DFT results

compound, space group, method, result
Cl4CsH18N6O8Ru, #148, r2SCAN+rVV10, site moments (Ru) 0.72 μB
MnP2S8, #2, r2SCAN+rVV10, nearest neighbours (P–S) 2.02 Å; nearest neighbours (Mn–S) 2.33 Å
V3PdAu, I4mm, DFT-r2SCAN, mean Bader basin volume (V) 12.0 Å³; mean Bader basin volume (Pd) 17.2 Å³; mean Bader basin volume (Au) 19.6 Å³
Bi2Nb, #140, r2SCAN+rVV10, quadrupole coupling size (Bi) 315 MHz; highest NQR line (Bi) 51.8 MHz